## amorphous In-Ga-Zn oxide (In:Ga:Zn = 2:3:1), O atom (bonded to 1 In and 2 Ga at 1.86 to 2.10 Å), defect-free, quenched sample 4
r2SCAN with semicore states results
remark: such values missed their lab check; a learned potential made the glass
¹⁷O C_Q: 5.34 MHz